First-principles data

compound, system, theory, remark, result
amorphous SiO2 with 4.1×10¹⁴ OH/cm², "reaction [C4H10O2Si]H* + Ru(EtCp)2 → [C4H10O2Si]Ru(EtCp)* + EtCpH (Ru(EtCp)2 = bis(ethylcyclopentadienyl)ruthenium) at a full inhibitor layer of butyltrihydroxysilane (bound by Si(nBu)(OH)3 + H* → SiC4H11O2* + H2O; 2.8 per nm²), less one molecule per cell,, 1.45 nm² cell, gas at 10 Pa", transition-state theory on rev-vdW-DF2//r2SCAN+rVV10, not checked against measurements; an unconfirmed saddle; one patch of a glass that a learned potential made; the separated products may be too high; the slab has a lower form; with estimated vibrations, "log10(net TOF / s⁻¹) at 150 °C, without competing reactions -17.8; log10(net TOF / s⁻¹) at 250 °C, without competing reactions -14.8; log10(net TOF / s⁻¹) at 350 °C, without competing reactions -12.9"
"β-Si3N4(0001) with 6.0 OH and 6.0 NH per nm², carrying the product of O-H* + Mo(PhEt)2 → O-Mo(PhEt)(PhEt·H)*", "reaction Mo(PhEt)(PhEt·H)* + H2 → Mo(PhEt·H)(H2)* + PhEt (with the co-reactant's H-H bond parted), 1.50 nm² cell, gas at 10 Pa", transition-state theory on r2SCAN+rVV10, "not checked against measurements; a lower path may exist; from a constrained structure, not a true saddle; the adsorbed product is no minimum; the products lie above the transition state; the reference surface relaxed to a lower form; the slab has a lower form; the surface rearranged as it relaxed; with estimated vibrations", "log10(net TOF / s⁻¹) at 150 °C, without competing reactions -9.8; log10(net TOF / s⁻¹) at 250 °C, without competing reactions -7.4; log10(net TOF / s⁻¹) at 350 °C, without competing reactions -5.7; log10(net TOF / s⁻¹) at 450 °C, without competing reactions -4.5"